crystal	space group	case	theory	600 K Seebeck coefficient when doped to 1e+18 carriers per cubic centimeter [uV/K]	600 K Seebeck coefficient when doped to 1e+19 carriers per cubic centimeter [uV/K]	600 K Seebeck coefficient when doped to 1e+20 carriers per cubic centimeter [uV/K]	600 K Seebeck coefficient when doped to 1e+21 carriers per cubic centimeter [uV/K]
magnesium plumbide	Fm-3m	holes	HSE06 with spin–orbit coupling	-72	-69	-36	37